First-principles data

At the r2SCAN + SOC level, L12 ZrIr3 (remark: not checked against measurements) shows a ballistic conductance per area (across the (001) plane) of 0.860 ×10¹⁵ S/m², a ballistic conductance per area (across the (110) plane) of 0.838 ×10¹⁵ S/m², a ballistic conductance per area (across the (111) plane) of 0.843 ×10¹⁵ S/m² and a ballistic conductance per area (mean over all planes) of 0.849 ×10¹⁵ S/m².